DFT (r2SCAN) run on ZrAlMoN3 (No. 107) finished: lattice constant a = 3.061 Å, lattice constant c = 13.14 Å, density = 6.910 g/cm³, mean distance to the nearest neighbour = 2.064 Å, shortest distance between two atoms = 1.930 Å
hybrid DFT (HSE06) run on La3Co2In4 (No. 143), zinc incorporated on the indium sublattice (next to 3 In and 6 La), 1 in 12 (remark: doubtful: the result may owe much to the strain of another method's geometry) finished: density of states within about 0.4 eV of the Fermi level = 0.540 states/eV per atom
HISS run on Ti3AuC (Pm-3m), Mg substituting for Ti, 1 in 21 finished: density of states within about 0.4 eV of the Fermi level = 0.247 states/eV per atom
hybrid DFT (HSE06) run on Li2NiO3 (C2/m) finished: theoretical widest gap near the Fermi level = 2.977 eV, theoretical gap between filled and empty levels = 2.977 eV
hybrid DFT (HSE06) run on MgNi4As2 (No. 136), neutral arsenic vacancy, 28-atom cell finished: density of states within about 0.4 eV of the Fermi level = 0.416 states/eV per atom
hybrid DFT (HSE06) run on ZnWO4 (No. 14) finished: shortest distance between two atoms = 1.845 Å
DFT (r2SCAN) run on (11-20) VWAl surface (No. 156), 10.8 Å film finished: work function = 4.59 eV
PET-OMat-S (machine-learned potential) run on BaPt4In6 (I-42m) finished: formation energy = -0.56 eV per atom
HSE12s run on (11-20) Fe5Si surface (No. 164), 3.9 Å film finished: theoretical band gap = 0.00 eV
DFT (r2SCAN) run on Cu2ZnGeTe4 (I-42m), As substituting for Zn, 1 in 4 finished: theoretical gap between filled and empty levels = 0.000 eV
SOGGA run on WV3SeTe7 (R3m), neutral W-on-Te antisite (site 6 of 7), 36-atom cell, from the pure elements (remark: doubtful: it includes the strain energy of another functional's geometry) finished: formation energy = 3.90 eV
DFT (PBEsol) run on (100) YNbSi surface (No. 139), 3.9 Å film finished: density of states within about 0.2 eV of the Fermi level = 1.334 states/eV per atom